Computed values

r2SCAN with a full core hole run on amorphous phase of In-Ga-Zn-O with 5:1:3 cation stoichiometry, O atom (neighbours Ga at 1.84 Å (which has 4 O), Zn at 1.94 Å (4 O), In at 2.08 Å (5 O); 3.46 Å from the defect) at an O vacancy (charge +2; the missing O was bonded to 3 In and 1 Zn; nearest metals Zn at 2.1 Å, In at 2.5 Å, In at 2.8 Å, In at 2.9 Å and Zn at 3.2 Å), 1 eV broadening, energy scale calibrated to ZnO's measured peak (remark: not checked against measurements; a learned potential made the glass; includes a lasting rearrangement of the glass) finished: absolute height of the 1st of 2 peaks in the oxygen K-edge absorption spectrum = 1.17 Mb, absolute height of the 2nd of 2 peaks in the oxygen K-edge absorption spectrum = 0.37 Mb
r2SCAN on r2SCAN+rVV10 geometries run on Al_Hf–V_O at the head-to-tail 90° (011) DW in o-HfO₂ (Pca21), a twin that exchanges b and c, by the operation (a,c,b), charge +1, defect at (0, 0, 0) and (0.25, -0.25, -0.25) of the non-polar parent's cell, 3-fold O site, one defect per 74 Å² of wall, wall moving with oxygen staying in its cation tetrahedron (remark: not checked against measurements; the periodic cell distorts the wall's potential step; the wall slides freely from some places; only estimated from the clean wall's barrier; uncorrected for its images' field, which can attract the wall) finished: overall DW propagation barrier across the defect site (easier direction) = 0.921 eV, overall DW propagation barrier across the defect site (harder direction) = 0.921 eV
HSE06 run on free-standing 2H-MoTe₂ monolayer with an Cu interstitial inside the layer (remark: not checked against measurements) finished: formation energy for charge state q = 0, with μ_Cu from face-centered cubic Cu = 2.06 eV
LDA on r2SCAN+rVV10 geometries run on substrate-free HfO₂ film with a thickness of 8 cation layers, cut parallel to the (110) plane of the polar Pca21 crystal, polar axis c, with 1 HCl taken up on each face per 36 Å² cell (remark: not checked against measurements; sensitive to the arrangement of H) finished: magnitude of the vacuum-level offset between the two faces = 0.00 eV
ωB97M-V//ωB97X-D3(BJ) run on gaseous SiHMe(OEt), name: ethoxohydrido(methyl)silicon finished: Si 3p contribution to the hole orbital after ionisation without geometry relaxation = 56 %, Si 3s contribution to the hole orbital after ionisation without geometry relaxation = 14 %, O 2p contribution to the hole orbital after ionisation without geometry relaxation = 12 %, H 1s contribution to the hole orbital after ionisation without geometry relaxation = 9 %, C 2p contribution to the hole orbital after ionisation without geometry relaxation = 4 %, vacated-MO fraction outside the free atoms' occupied AO shells (vertical ionization) = 4 %
HISS run on alpha-quartz silica [P3₂21], substitutional Au impurity at the Si site (Au_Si), net spin 2 μB at charge +1 and 1 μB at charge 0 (remark: such values missed their lab check) finished: PL band width W(0 K) for electron capture by the +1 state = 0.62 eV
RPBE at r2SCAN's lattice run on zinc oxide, S-H pair (S_O–Hᵢ), charge +1, Cs symmetry, local vibrational mode: the 2nd highest of 4 found about its light atoms, a bend or wag of H across its bond to O (remark: further local modes may be missing) finished: ν_harm = 899 cm⁻¹
r2SCAN run on amorphous indium-zinc oxide (1:5 In:Zn), O atom (bonded to 1 In and 3 Zn; 3.14 Å from the defect) at an O vacancy (charge 0; the missing O was bonded to 4 Zn; nearest metals Zn at 1.5 Å, Zn at 1.8 Å, Zn at 2.0 Å, Zn at 2.4 Å and Zn at 3.2 Å) (remark: not checked against measurements; a learned potential made the glass; with the core hole its sign may differ) finished: O 1s binding energy shift in the initial-state approximation, relative to the O mean in the pristine film = -0.20 eV, O 1s binding energy shift without final-state effects, relative to the same atom in the absence of the defect = -0.08 eV
PBEsol run on anatase cell of 8 TiO₂ units with 4 In and 4 Sb occupying Ti positions, lowest arrangement found, stress-free, space group I-4m2, the ideal anatase cell's axes a ≤ b, single domain at 0 K and fixed strain (remark: the same calculation in r2SCAN+rVV10 missed its lab check) finished: b-axis relative permittivity between −1 and +1 MV/cm = 11.3, induced dipole moment per unit volume along b in a 1 MV/cm field = 0.92 μC cm⁻², energy storage density at 1 MV/cm along b = 0.46 J/cm³
r2SCAN + a Boltzmann size-effect model run on Ni2ZnGe [Fm-3m], (111) top surface, current in that plane and perpendicular to [10-1], single crystal with fully diffuse surfaces (remark: not checked against measurements; its bulk resistivity comes from a calculation that missed its lab check) finished: electrical resistivity as a 5 nm thin film at 295 K = 21.8 micro-ohm cm, electrical resistivity as a 10 nm thin film at 295 K = 18.0 micro-ohm cm, electrical resistivity as a 20 nm thin film at 295 K = 16.0 micro-ohm cm
ωB97M(2)//PBE0-D3(BJ) run on gas-phase reaction Sn(NEt2)4 + NH3 → Sn(NH2)(NEt2)3 + HNEt2 (remark: not checked against measurements; the barrier from the reactants' complex may be much higher) finished: enthalpy of activation at 298 K (one step, relative to separated reactants) = 43.1 kJ mol⁻¹
r2SCAN+rVV10 run on stack of 3 MoSe₂ monolayers arranged AbA, BcB, CaC from bottom to top, sites lettered from the bottom, anions in capitals (remark: not checked against measurements) finished: contribution of layer 2 from the bottom to the conduction band minimum = 47 %, contribution of layer 3 from the bottom to the conduction band minimum = 16 %
HSE06+rVV10 on r2SCAN+rVV10 geometries run on single ruthenium adatom on suspended monolayer GaS without defects, where it lands, in a periodic sheet of 64 atoms finished: highest occupied level relative to vacuum on the atom side = -4.83 eV, bottom empty electronic level, measured from the vacuum level on the side where the atom sits = -3.47 eV
DD-PBE0 on HSE06 geometries run on wurtzite GaN [P63mc], interstitial H next to interstitial N, charge +1, spin 1/2, about C1 symmetry, nucleus: Ga with 4 N at 1.89 to 1.97 Å, 2.74 Å from the atom with the most spin (remark: the isotropic part lacks core polarization) finished: isotropic hf interaction constant a of ⁶⁹Ga = 76.8 MHz, b(⁶⁹Ga) (axial hf term, A∥ = a + 2b) = 16.2 MHz
rev-vdW-DF2 run on adsorbed O atom on RhAl(110) with mixed Al–Rh termination, the most weakly bound atom of an adsorbed layer of 10.6 O atoms/nm² (8 per cell), with the others left on the surface, most stable site (remark: the layer reconstructs the surface, and other reconstructions may be lower) finished: magnitude of the largest host-atom displacement from all O in the simulation cell = 1.41 angstrom, energy needed to deform the host lattice to accommodate all O atoms in the cell = 9.08 eV
r2SCAN+rVV10 run on amorphous Al₂O₃ with 7.2×10¹⁴ OH/cm², reaction O-H* + Mo(NtBu)2(NMe2)2 → O-Mo(NtBu)2(NMe2)* + HNMe2 (Mo(NtBu)2(NMe2)2 = bis(tert-butylimido)bis(dimethylamido)molybdenum) at a full inhibitor layer of (dimethylamino)trimethylsilane (bound by SiMe3(NMe2) + H* → SiC3H9* + C2H7N; 2.7 per nm²), less one molecule per cell,, 1.11 nm² cell (remark: not checked against measurements; crowded by its periodic images; from a constrained structure, not a true saddle; one patch of a glass that a learned potential made; the slab has a lower form; the true top may be higher) finished: ΔE‡ (from the adsorbed state) = 0.79 eV
B2GP-PLYP-D3(BJ)//ωB97X-D3(BJ) run on gas-phase dissociative electron attachment e⁻ + Al(acac)2 → Al(acac) + acac⁻, acac: acetylacetonato (remark: not checked against measurements) finished: 0 K thermochemical threshold energy = 1.99 eV
r2SCAN+rVV10 run on antipolar orthorhombic (Pbca) HfO2 with Sr on 3.12% of the cation sites and compensating vacancies on 1.56% of the O sites, clamped to the polar phase's (001) plane at -1% biaxial strain, in its own lowest orientation, one quasi-random Hf31SrO63 cell (remark: not checked against measurements) finished: ΔE vs. polar Pca21 film = -24.3 meV per formula unit
r2SCAN+rVV10//rev-vdW-DF2 run on reaction Ru(tmm)(CO)2* → Ru(tmm)(CO)* + CO* on Ru(10-15), tmm: trimethylenemethane (remark: the same calculation in rev-vdW-DF2 missed its lab check) finished: activation energy from the adsorbed reactant = 0.24 eV
r2SCAN ΔSCF on r2SCAN+rVV10 geometries run on Ir(111), with a quarter layer of O in fcc hollows (2×2), surface Ir atom (bonded to 9 Ir, and to Cl of the adsorbate; 1.2 Å below the adsorbate-free surface's top heavy atom) beside intact adsorbed HCl, coverage 0.98 per nm² (remark: at best metastable, as a reacted form is lower) finished: Ir 4f7/2 core-level binding energy (CLBE, Fermi-level reference, aligned to one measured peak) = 60.34 eV, Ir 4f7/2 relative binding energy (substrate line set to zero) = -0.47 eV, ΔBE_initial(Ir 4f7/2) vs. substrate peak = -0.49 eV, final-state term of ΔEB(Ir 4f7/2) relative to the substrate peak = 0.02 eV
PBEsol run on pseudomorphic Cu on bare TiN(100) (remark: the same calculation in r2SCAN+rVV10 missed its lab check on wetting) finished: layer 1 addition energy per atom, relative to the equilibrium bulk metal (negative: wets) = 1.07 eV, differential formation energy per atom of monolayer 2 (reference: unstrained bulk metal) = -0.24 eV, differential formation energy per atom of monolayer 3 (reference: unstrained bulk metal) = 0.09 eV, change in surface free energy from the first ML at 0 K, with the metal chemical potential set to the bulk metal = 1.92 J m⁻², average energy per atom to desorb the whole first monolayer as free atoms = 3.01 eV
PBE0-D3(BJ)//ωB97X-D3(BJ) run on gas-phase dissociative electron attachment e⁻ + ZnMe(NSi2H6) → ZnMe⁻ + NSi2H6 (remark: not checked against measurements) finished: 0 K thermochemical threshold energy = 3.18 eV
ωB97M-V//ωB97X-D3(BJ) run on gas-phase electron-impact dissociative ionization e + ZrF₂(NH₂) → ZrF(NH₂)⁺ + F + 2e (remark: not checked against measurements) finished: 0 K thermochemical threshold energy = 13.46 eV
rev-vdW-DF2 run on (0001) face of beta-Si₃N₄ covered with 6.0 OH and 6.0 NH per nm², ordered monolayer of the silanetriol C8H20O3Si (O-H* + R-Si(OH)3 → O-Si(OH)2R* + H2O, R = octyl), 4 molecules per nm², 2 per cell (remark: the silanes aren't cross-linked) finished: number of gauche defects in the tails = 0 per cell, mean molecule–substrate bond count = 1 per molecule, average length of the bonds between the molecule's silicon and surface oxygen = 1.65 angstrom